strontium yttrium vanadium oxide (SrYV$_2$O$_6$) (Pmn2$_1$, #31) / r²SCAN / net spin moment: 0.00 μB/atom
tantalum tungsten carbide (Ta$_2$WC$_3$) (C2/m, #12), -1.2% uniaxial strain along [010] / PBEsol / lattice constant a: 13.60 angstrom / unit cell dimension b: 3.083 angstrom / lattice constant c: 6.257 angstrom / calculated density: 15.13 g/cm^3 / avg. NN distance r$_{NN}$: 2.190 angstrom / shortest bond length from Ta to its first coordination sphere: 2.196 angstrom
In2AlAs2Sb (Imm2) / PBE / average volume per atom: 29.7 Å³/atom
tantalum niobium oxide (TaNbO$_4$) (Pmmm, #47), +2.4% uniaxial strain along [010] / PBEsol / density of states within about 0.4 eV of the Fermi energy: 0.399 states/eV per atom / stress along the uniaxial loading direction (positive for tension): 11.05 GPa